Calculations on a surface Ni atom (bonded to 9 Ni, and to O and C of the adsorbate; 0.1 Å above the adsorbate-free surface's top heavy atom) beside the adsorbed product of the step CoCp(CO)2 → Co(C5H5)(CO)* + CO* on clean (111) surface of nickel (coverage 1.20 per nm²) with RPBE ΔSCF on r²SCAN+rVV10 geometries (remark: its lab check passed, but had no case like this; the product may have lower forms; about the mean of a spin-split line) yield a Ni 2p3/2 chemical shift referenced to the substrate's own Ni 2p3/2 line of -0.11 eV.